Cs2NaTbBr6 elpasolite | HSE (remark: 4f levels left out) | calculated minimum vertical gap between the valence and conduction bands 5.49 eV
YRu4Si2 [P42/mnm] | r²SCAN | DOS(EF) 0.76 per eV per atom
Fr4RbHg3F12 [Im-3m] | HSE | calculated bandgap Eg for a single spin orientation 4.28 eV
Ca2Ag3Ga2 [C2/m, monoclinic] | r²SCAN | width of the energy range where the principal components of Re ε differ in sign 0.00 eV | average interband ε₂ between 800 and 2500 nm 47
NaSrNpBr6 [P-31c] | r2SCAN+rVV10 | E_f -2.02 eV/atom
Li5H4F [R-3m, rhombohedral] | r²SCAN | E_f -1.00 eV/atom
BaYAgS3 [C2/m, monoclinic] | r2SCAN+rVV10 shifted to the HSE06 gap | refractive index at 589 nm for light polarized almost perpendicular to the bc plane 2.55 | refractive index at 589 nm at 4° to the c axis 2.59 | index of refraction along b at a wavelength of 589 nm 2.63
C3H6N2O [I4_1/a, tetragonal] | r2SCAN+rVV10 | mean Bader basin volume V_Bader of C 6.3 Å3 | mean Bader basin volume V_Bader of H 4.9 Å3 | mean Bader basin volume V_Bader of O 15.5 Å3 | mean Bader basin volume V_Bader of N 14.0 Å3
VCrP [Ima2, orthorhombic] | r²SCAN | average V Bader charge 1.07 e | average Cr Bader charge 0.46 e | average P Bader charge -1.53 e
K4MnBr6 [R-3c, rhombohedral] | r2SCAN+U+rVV10 | Br quadrupolar coupling magnitude 78.5 MHz | max. NQR freq. (Br) 39.7 MHz
K3LiP2O7 [C222_1, orthorhombic] | r²SCAN | K 3p orbital occupancy per atom 6.0 | potassium 3p band centre (filled states only, valence band top at zero) -11.32 eV | P 3p orbital occupancy per atom 1.1 | phosphorus 3p band centre (filled states only, valence band top at zero) -4.68 eV | O 2p orbital occupancy per atom 5.1 | oxygen 2p band centre (filled states only, valence band top at zero) -2.30 eV
Ba6Au3Ge [P2_1/m, monoclinic] | r²SCAN | average Ba Bader charge 1.10 e | average Au Bader charge -1.54 e | average Ge Bader charge -2.00 e
LaAgAl6 [P4/mmm, tetragonal] | r²SCAN | plasma energy ħω_p 3.77 eV | RMS Fermi velocity 6.54 ×10⁵ m/s | ρλ 24.5 ×10⁻¹⁶ Ω m² | minimum unscreened plasma frequency 3.01 eV | Drude plasma energy (maximum over directions) 4.11 eV | ρ × λ (best axis) 21.4 ×10⁻¹⁶ Ω m²
Cs2TaBr4F2 [C2/m, monoclinic] | r2SCAN+rVV10 | electron m* (∥ b) 13 mₑ | effective electron mass in the a direction 15 mₑ
C5H5AgO4 [C2/c] | r2SCAN+rVV10 | Pugh ratio (K/G) 2.43 | P-wave velocity VP 2.77 km s⁻¹ | transverse acoustic velocity 1.43 km s⁻¹ | average sound velocity 1.60 km s⁻¹ | Debye temperature 221 K | minimum lattice thermal conductivity 0.68 W/mK
Sc5Zn4Al [P4/mmm, tetragonal] | r²SCAN | bare Drude plasma energy 3.91 eV | unscreened plasma energy (minimum over polarisation directions) 3.42 eV | lowest plasmon energy 13.61 eV | solar absorptance αs (opaque) 47 % | fraction of daylight transmitted by a 10-nm-thick film 26 % | width of the energy range where the principal components of Re ε differ in sign 0.00 eV